Calculated properties

* the gas-phase ligand exchange TiCpCl3 + Si2H6 → TiHCpCl2 + SiH3SiH2Cl: r2SCAN-D4//ωB97X-D3(BJ) (remark: not checked against measurements) enthalpy change from reactants to products at 298 K 78.1 kJ/mol
* gas-phase reaction MoOF4 + SiF(OH)(OSiH3)2 → Mo(OSiF(OSiH3)2)(OH)F4, second reactant: a molecular model of a silanol beside a fluoride; surface modeled: silica: ωB97M-V//ωB97X-D3(BJ) (remark: not checked against measurements) enthalpy change from reactants to products at 298 K 23.7 kJ/mol, reaction Gibbs energy Δ_rG at 100 °C and 1 bar 100.1 kJ/mol, reaction Gibbs energy Δ_rG at 200 °C and 1 bar 120.3 kJ/mol, reaction Gibbs energy Δ_rG at 300 °C and 1 bar 140.3 kJ/mol, reaction Gibbs energy Δ_rG at 400 °C and 1 bar 160.1 kJ/mol
* gas-phase reaction CH3C(O)OH + Si(OH)(OSiH3)3 → H2O + Si(OSiH3)3(OC(O)(CH3)), second reactant: a molecular model of a lone silanol; surface modeled: silica: PBE0-D3(BJ)//ωB97X-D3(BJ) (remark: not checked against measurements) enthalpy change from reactants to products at 298 K 0.4 kJ/mol
* gas-phase reaction CoCp(CO) + Si(NH2)(OSiH3)3 → CoH(NHSi(OSiH3)3)Cp(CO), second reactant: a molecular model of an amino group on oxide; surface modeled: silicon oxynitride: ωB97M-V//ωB97X-D3(BJ) (remark: not checked against measurements) enthalpy change from reactants to products at 298 K 32.4 kJ/mol, reaction Gibbs energy Δ_rG at 100 °C and 1 bar 119.7 kJ/mol, reaction Gibbs energy Δ_rG at 200 °C and 1 bar 143.6 kJ/mol, reaction Gibbs energy Δ_rG at 300 °C and 1 bar 167.5 kJ/mol, reaction Gibbs energy Δ_rG at 400 °C and 1 bar 191.3 kJ/mol
* gas-phase reaction CH2CHC(O)CHCHCCH → CH2CHCO + CHCHCCH: ωB97M(2)//PBE0-D3(BJ) (remark: not checked against measurements) molar enthalpy of reaction at 298 K 408.5 kJ/mol
* gas-phase reaction TeH(iPr) → TeH2 + propene: PBE0-D3(BJ) (remark: not checked against measurements) reaction enthalpy change, ΔH_rxn (298 K) 96.6 kJ/mol, ΔS_rxn at 298 K and 1 bar 150 J/(mol K)
* the gas-phase reaction RhF3 → RhF2 + F: ωB97M-V//PBE0-D3(BJ) (remark: not checked against measurements; unsure, as CCSD(T) disagrees) molar enthalpy of reaction at 298 K 234.0 kJ/mol
* the gas-phase reaction CH2C(OH)CHCO → CH2C(O)CHCO + H: CCSD(T)//PBE0-D3(BJ) (remark: not checked against measurements) molar enthalpy of reaction at 298 K 342.3 kJ/mol
* gas-phase reaction Al(acac)Cl2 → AlCl2 + acac, acac: acetylacetonate: rev-vdW-DF2//PBE0-D3(BJ) (remark: not checked against measurements) molar enthalpy of reaction at 298 K 555.1 kJ/mol
* the gas-phase reaction TiCp2(NMe2)2 → TiCp2H(NMe2) + MeN=CH2: PBE0-D3(BJ) (remark: not checked against measurements) reaction enthalpy change, ΔH_rxn (298 K) 117.0 kJ/mol, ΔS_rxn at 298 K and 1 bar 179 J/(mol K)
* gas-phase reaction Co(iPr-dad)2 → Co(CH3CH(CH3)NCHCHNH)(iPr-dad) + CH3CHCH2, iPr-dad: 1,4-diisopropyl-1,4-diazabutadiene: rev-vdW-DF2//PBE0-D3(BJ) (remark: not checked against measurements) molar enthalpy of reaction at 298 K 83.0 kJ/mol
* bimolecular gas-phase exchange TiF4 + BCl3 → TiClF3 + BCl2F: r2SCAN-D4//ωB97X-D3(BJ) (remark: not checked against measurements) enthalpy change from reactants to products at 298 K -34.1 kJ/mol
* gas-phase reaction of PtCl2(CO)2 with SiH4 giving the oxidative-addition product PtH(SiH3)Cl2(CO)2: PBE0-D3(BJ)//ωB97X-D3(BJ) (remark: the same calculation in ωB97M-V missed its lab check on transition metals' reaction enthalpies) enthalpy change from reactants to products at 298 K 29.3 kJ/mol
* gas-phase reaction Sb(OMe)3 + NH3 → Sb(NH2)(OMe)2 + MeOH: PBE0-D3(BJ) (remark: not checked against measurements) reaction enthalpy change, ΔH_rxn (298 K) 28.2 kJ/mol, ΔS_rxn at 298 K and 1 bar 17 J/(mol K)
* protolytic cleavage of a ligand from RhCl(CO)2 by HN(CH3)2 yielding Rh(N(CH3)2)(CO)2 and HCl in the gas phase: r2SCAN-D4//ωB97X-D3(BJ) (remark: the same calculation in ωB97M-V missed its lab check on transition metals' reaction enthalpies) enthalpy change from reactants to products at 298 K 49.1 kJ/mol
* gas-phase silylation reaction InF3 + Si2H6 → In(SiH3)F2 + SiH3F: PW6B95-D3(BJ)//ωB97X-D3(BJ) (remark: not checked against measurements) enthalpy change from reactants to products at 298 K -149.6 kJ/mol
* gas-phase reaction CH2CCHCCH → CHCCHCCH + H: RPBE//PBE0-D3(BJ) (remark: not checked against measurements) molar enthalpy of reaction at 298 K 335.4 kJ/mol
* gas-phase reaction CH3CH(CH3)NH2 → CH3CHCH3 + NH2: PBE0-D3(BJ) (remark: not checked against measurements) molar enthalpy of reaction at 298 K 343.2 kJ/mol, ΔS_rxn (298 K, 1 bar) 182 J/(mol K)
* gas-phase reaction CH3C(CH3)C(CH3)CH3 → dmbd + H2, dmbd: 2,3-dimethylbutadiene: rev-vdW-DF2//PBE0-D3(BJ) (remark: not checked against measurements) molar enthalpy of reaction at 298 K 102.1 kJ/mol
* gas-phase reaction SiI4 + HF → SiFI3 + HI: ωB97M-V//PBE0-D3(BJ) reaction enthalpy change, ΔH_rxn (298 K) -57.9 kJ/mol, free energy change ΔG for the reaction at 298 K, 1 bar -64 kJ/mol, free energy change ΔG for the reaction at 500 K, 1 bar -69 kJ/mol, free energy change ΔG for the reaction at 700 K, 1 bar -75 kJ/mol
* gas-phase reaction InMe2(OiPr) + H2O → InMe(OH)(OiPr) + CH4: PBE0-D3(BJ) (remark: not checked against measurements) reaction enthalpy change, ΔH_rxn (298 K) -49.7 kJ/mol, ΔS_rxn at 298 K and 1 bar -19 J/(mol K)
* gas-phase reaction NCCHO → NCCO + H: PBE0-D3(BJ) (remark: not checked against measurements) molar enthalpy of reaction at 298 K 362.4 kJ/mol, ΔS_rxn (298 K, 1 bar) 116 J/(mol K)
* the gas-phase protolysis IrH(CO)4 + HCOOH → Ir(HCOO)(CO)4 + H2: ωB97M-V//ωB97X-D3(BJ) (remark: this method missed its lab check on transition metals' reaction enthalpies) enthalpy change from reactants to products at 298 K 56.7 kJ/mol, reaction Gibbs energy Δ_rG at 100 °C and 1 bar 74.3 kJ/mol, reaction Gibbs energy Δ_rG at 200 °C and 1 bar 78.9 kJ/mol, reaction Gibbs energy Δ_rG at 300 °C and 1 bar 83.1 kJ/mol, reaction Gibbs energy Δ_rG at 400 °C and 1 bar 87.0 kJ/mol
* the gas-phase silylation Ti(CH3)Cl3 + SiH4 → Ti(SiH3)Cl3 + CH4: PW6B95-D3(BJ)//ωB97X-D3(BJ) (remark: not checked against measurements) enthalpy change from reactants to products at 298 K -6.1 kJ/mol
* gas-phase reaction Sc(MeCp)3 + NH3 → Sc(MeCp)2(NH2) + MeCpH: r2SCAN-D4//PBE0-D3(BJ) (remark: not checked against measurements) reaction enthalpy change, ΔH_rxn (298 K) 13.2 kJ/mol
* vapor-phase abstraction reaction of SiH4 with oxygen atoms producing SiH3 and OH: r2SCAN-D4//ωB97X-D3(BJ) enthalpy change from reactants to products at 298 K -67.8 kJ/mol
* gas-phase reaction SnH3Br → SnH2 + HBr: ωB97M-V//PBE0-D3(BJ) (remark: not checked against measurements) reaction enthalpy change, ΔH_rxn (298 K) 174.7 kJ/mol, free energy change ΔG for the reaction at 298 K, 1 bar 133 kJ/mol, free energy change ΔG for the reaction at 500 K, 1 bar 105 kJ/mol, free energy change ΔG for the reaction at 700 K, 1 bar 77 kJ/mol
* gas-phase reaction SnBr4 + H2S → SnBr3(SH) + HBr: CCSD(T)//PBE0-D3(BJ) (remark: not checked against measurements) reaction enthalpy change, ΔH_rxn (298 K) 33.4 kJ/mol
* gas-phase reaction MoOF4 + Si(OH)3(Si(OH)3) → MoO(Si(OH)3)F3 + SiF(OH)3, second reactant: a molecular model of an oxygen vacancy, which is an Si-Si bond; surface modeled: silica: r2SCAN-D4//ωB97X-D3(BJ) (remark: not checked against measurements) enthalpy change from reactants to products at 298 K -67.2 kJ/mol
* gas-phase reaction AlH2(acac) → AlH(acac) + H, acac: acetylacetonate: rev-vdW-DF2//PBE0-D3(BJ) (remark: not checked against measurements) molar enthalpy of reaction at 298 K 342.9 kJ/mol
* gas-phase reaction Pb(OEt)2 → PbH(OEt) + MeCHO: ωB97M(2)//PBE0-D3(BJ) (remark: not checked against measurements) reaction enthalpy change, ΔH_rxn (298 K) 129.1 kJ/mol
* gas-phase reaction SbH2(SiMe3) → SbH + SiHMe3: ωB97M-V//PBE0-D3(BJ) (remark: not checked against measurements) reaction enthalpy change, ΔH_rxn (298 K) 118.4 kJ/mol, free energy change ΔG for the reaction at 298 K, 1 bar 80 kJ/mol, free energy change ΔG for the reaction at 500 K, 1 bar 54 kJ/mol, free energy change ΔG for the reaction at 700 K, 1 bar 27 kJ/mol